triclinic In4AlGaP6 in P1 / r²SCAN (remark: doubtful: it includes the strain energy of another functional's geometry) / formation energy referenced to the Cm phases of In2GaP3 and In2AlP3 0.454 meV atom⁻¹
triclinic In8AlGa3P12 in P1 / PBE+D4 (remark: doubtful: it includes the strain energy of another functional's geometry) / formation energy referenced to the Cm phases of In2GaP3 and In2AlP3 0.250 meV atom⁻¹